A freestanding 1.05-nm-thick (100)-oriented thin film of IrAl [#221] (7 atomic layers, both faces Al-terminated, 300 K, current along [011]) was studied in RPBE on rescaled r²SCAN geometries (remark: not checked against measurements), where its width-normalised Sharvin conductance G_Sh/W equals 6.56 G₀/nm, its conductance per unit cross-section in the ballistic limit equals 0.479 ×10¹⁵ S/m², its area-normalized ballistic conductance relative to bulk equals 1.49, its σ/σ_bulk (same constant τ) equals 1.09 and its majority-spin fraction of the ballistic conductance equals 64 %.
adsorbed BCl on Mo(110) with preadsorbed B at 23.2 atoms/nm² (1.12 nm² cell) was studied in rev-vdW-DF2, where its net charge of the adsorbed species by Bader analysis equals 0.25 e, its change in surface work function after adsorption equals 0.06 eV and its highest adsorbate normal-mode frequency (harmonic approximation) equals 753 cm-1.